DFT results

Within r2SCAN+rVV10, Fm-3m SrF2(110) on Fm-3m Ag(110) (remark: an idealized interface; this method failed its lab check) is found to have an inverse interface capacitance with relaxed ions of 1.3 m²/F and an added equivalent oxide thickness with relaxed ions of 0.4 Å.
P63mc BeO(10-10) on P42/mnm IrO2(101) was studied in r2SCAN+rVV10 (remark: an idealized interface; this method failed its lab check), where its inverse interface capacitance with relaxed ions equals 0.3 m²/F and its added equivalent oxide thickness with relaxed ions equals 0.1 Å.
Within r2SCAN+rVV10, P63mc BeO(11-20) on Fm-3m VN(100) (remark: an idealized interface; this method failed its lab check) is found to have an inverse interface capacitance with relaxed ions of 0.4 m²/F and an added equivalent oxide thickness with relaxed ions of 0.1 Å.
a film of orthorhombic AlGaN₂(100) on tetragonal titanium aluminide (101) was studied in r2SCAN+rVV10 (remark: an idealized interface; this method failed its lab check), where its inverse interface capacitance with relaxed ions equals -0.5 m²/F and its added equivalent oxide thickness with relaxed ions equals -0.2 Å.
a film of cubic barium fluoride (111) on fcc copper(111) was studied in r2SCAN+rVV10 (remark: an idealized interface; this method failed its lab check), where its inverse interface capacitance with relaxed ions equals -1.1 m²/F and its added equivalent oxide thickness with relaxed ions equals -0.4 Å.
a film of rhombohedral alumina(0001) on fcc palladium(111) was studied in r2SCAN+rVV10 (remark: an idealized interface; this method failed its lab check), where its inverse interface capacitance with relaxed ions equals -1.6 m²/F and its added equivalent oxide thickness with relaxed ions equals -0.6 Å.
Within r2SCAN+rVV10, a film of hexagonal boron nitride (0001) on tetragonal tungsten disilicide (110) (remark: an idealized interface; this method failed its lab check) is found to have an inverse interface capacitance with relaxed ions of -3.9 m²/F and an added equivalent oxide thickness with relaxed ions of -1.4 Å.
Within r2SCAN+rVV10, Pnma LaLuO3(100) on Fm-3m Ag(110) (remark: an idealized interface; this method failed its lab check) is found to have an inverse interface capacitance with relaxed ions of 1.4 m²/F and an added equivalent oxide thickness with relaxed ions of 0.5 Å.